DFT results

HgCdSTe (R3m, no. 160)
functional: GGA-PBEsol
ΔH_f: -0.27 eV per atom

Rb2HfF4Cl2 (C2/m, no. 12)
functional: HSE06 hybrid DFT
remark: doubtful
harmonic mean of the directional hole effective masses: 7.714 m_e